Computed values

Task: estimate the r²SCAN result for cubic HfN (No. 225) (shear plane (111), shear direction [11-2], remaining stresses zero).
Answer: strain energy (at 21% shear strain) 277.7 meV/atom and strain energy (at 24.5% shear strain) 364.3 meV/atom

Q: What does r2SCAN+rVV10 give for HfS2 (P-3m1) (1T polytype, in tension along [0001], other stresses relaxed)?
A: The strain energy (at 12.5% tensile strain) is 19.5 meV/atom and the strain energy (at 15% tensile strain) is 24.4 meV/atom.

Task: estimate the r²SCAN result for an ordered alloy with La on 1 of 16 W sites in W (Im-3m) (neutral W15La cell of symmetry Pm-3m, in tension along [100], other stresses relaxed).
Answer: strain energy (at 1% tensile strain) 2.0 meV/atom, strain energy (at 2.5% tensile strain) 11.8 meV/atom, strain energy (at 5% tensile strain) 43.9 meV/atom, strain energy (at 7.5% tensile strain) 91.2 meV/atom, strain energy (at 10% tensile strain) 149.1 meV/atom and strain energy (at 12.5% tensile strain) 210.1 meV/atom

Task: estimate the GGA-PBEsol result for hexagonal Co (No. 194) (under hydrostatic tension).
Answer: strain energy (at 0.8% mean linear strain) 4.6 meV/atom, strain energy (at 2% mean linear strain) 26.9 meV/atom, strain energy (at 4% mean linear strain) 99.1 meV/atom and strain energy (at 6% mean linear strain) 206.8 meV/atom

Q: What does r²SCAN give for cubic SiC (No. 216) (tensile loading in the [210] direction, uniaxial stress state)?
A: The strain energy (at 30% tensile strain) is 789.3 meV/atom, the strain energy (at 32.5% tensile strain) is 877.3 meV/atom and the strain energy (at 35% tensile strain) is 962.9 meV/atom.

Q: What does r²SCAN give for HfC (Fm-3m) (in tension along [111], other stresses relaxed) (remark: past the first instability in r2SCAN)?
A: The strain energy (at 32.5% tensile strain) is 1349.3 meV/atom, the strain energy (at 35% tensile strain) is 1505.3 meV/atom, the strain energy (at 37.5% tensile strain) is 1660.0 meV/atom and the strain energy (at 40% tensile strain) is 1812.0 meV/atom.

Q: What does r²SCAN give for MoSi2 (P6222) (C40 structure, in shear on (0001) along [-12-10], other stresses relaxed) (remark: treated as a metal, though r2SCAN gives it a small gap)?
A: The strain energy (at 24.5% shear strain) is 297.8 meV/atom.